DFT results

* P-4m2 AlInAs2(100) [zincblende (110)] on I4/mmm SrO2(001): r²SCAN+rVV10 work of separation 1.40 J/m2, minimum atom–atom distance between film and substrate 1.67 angstrom, interface dipole 0.185 eV
* RuAl(110) in contact with tetragonal zirconia-structured HfO2(101): r²SCAN+rVV10 (remark: this method failed a lab check: a work of adhesion's change between two substrates) work of separation 1.46 J/m2, work of adhesion (lesser of the work of separation and twice the metal surface energy) 1.46 J/m2, wetting angle θ 117 °